Simulation summary

free-standing (001) slab of polar orthorhombic (Pca21) ZrO2 with 6 cation layers, polarization along c, 1×2 surface cell, positive and negative polar surfaces bearing 2 OH⁻ and 2 H⁺ respectively, Zn-doped (1 on Zr sites, with 1 O vacancy, per 53 Å² cell), dopants in the surface cation layer on the negative side
functional: PBEsol on r2SCAN+rVV10 geometries
remark: not checked against measurements
E_sol relative to wurtzite ZnO (taken up) and monoclinic ZrO2 (given off): -0.128 eV per Zn